Computed values

At the HSE06 level, N_O (4-fold site) in Ca2O4Pt [Cmmm] (1/16 substitution) shows a computed widest band gap in the vicinity of the Fermi level of 2.204 eV, a computed gap between the highest occupied and lowest unoccupied levels of 2.204 eV, a M_tot per cell of 1 Bohr magnetons and a maximum local spin moment of 0.618 Bohr magnetons.
According to r2SCAN, the (110) Hf5Zn3 surface [P4/mmm] (11.3 Å thin film) has a surface energy of 2.01 J/m^2.
At the r²SCAN+rVV10 level, the (001) CrNi2 surface [I4/mmm] (10.7 Å thin film) shows an E_vac − EF of 4.51 eV.
At the rev-vdW-DF2 level, B2NP [Amm2] shows a volume per atom of 12.2 Å³ per atom.